DFT results

DFT (LDA) gives hexagonal intermetallic Sc$_2$Al in P6$_3$/mmc, no. 194 an enthalpy of formation of -0.4 eV atom⁻¹.